Q: What does DFT-PBEsol give for the (100) surface of Mo3IrPt2 (space group P2/m) (4.9 Å film)?
A: The work function is 5.22 eV.

Task: estimate the MGGAC result for the (110) surface of Sc-Pt-Au compound Sc5PtAu4 (space group P4/mmm) (d_slab = 9.4 Å).
Answer: work function 3.75 eV

Q: What does BLYP give for a (010) film of Ti3V2C5 (about 8 Å thick, with Cr for the outermost Ti) (remark: doubtful)?
A: The work function is 3.95 eV.

Task: estimate the DFT-PBEsol result for the (110) surface of Ta-Pt-Al compound TaPtAl (space group F-43m) (d_slab = 19.1 Å).
Answer: work function 4.41 eV

Task: estimate the MS0 result for the (10-10) surface of magnesium iridium germanide (MgIrGe) (space group P-62m) (d_slab = 22.8 Å).
Answer: work function 4.18 eV

Q: What does hybrid DFT (HSE06) give for the (110) surface of Sc2SbTe (space group P4/mmm) (14.5 Å film)?
A: The work function is 3.43 eV.

Task: estimate the DFT (r2SCAN) result for the (001) surface of scandium zirconium nitride (ScZr4N4) (space group I4/m) (d_slab = 4.5 Å).
Answer: work function 2.49 eV

Task: estimate the HISS result for the (110) surface of iron cobalt platinum boride (Fe2CoPtB2) (space group Fmm2) (d_slab = 5.5 Å) (remark: doubtful: the run may have ended in a false, metastable or unconverged electronic or spin state).
Answer: work function 4.33 eV

Task: estimate the DFT-PBEsol result for the (10-11) surface of Mn-Ga compound Mn3Ga4 (space group R-3m) (d_slab = 10.6 Å).
Answer: work function 4.01 eV

Q: What does optB88-vdW give for the (111) surface of L12 TaRh3 (d_slab = 8.9 Å)?
A: The work function is 5.27 eV.

Q: What does DFT-PBEsol give for the (110) surface of Co-Pt-Ni compound CoPtNi3 (space group I4mm) (d_slab = 3.6 Å)?
A: The work function is 5.27 eV.

Task: estimate the DFT-PBEsol result for the (10-10) surface of hafnium iridium aluminum silicide (Hf3IrAl3Si2) (space group P-62m) (d_slab = 17.0 Å).
Answer: work function 3.66 eV

Task: estimate the DFT (r2SCAN) result for the (001) surface of Ag-Cu compound Ag4Cu5 (space group P-1) (d_slab = 5.8 Å) (remark: doubtful).
Answer: work function 4.14 eV

Q: What does hybrid DFT (HSE06) give for the (110) surface of strontium bismuth oxide (Sr3Bi2O) (space group Cmcm) (d_slab = 3.8 Å)?
A: The work function is 3.86 eV.

Task: estimate the DFT (LDA) result for the (110) surface of Sr-Mg-Y compound SrMg2Y (space group P4/mmm) (d_slab = 11.1 Å).
Answer: work function 3.34 eV

Task: estimate the hybrid DFT (HSE06) result for the (001) surface of Co-Cu compound Co6Cu (space group C2/m) (d_slab = 7.3 Å).
Answer: work function 4.14 eV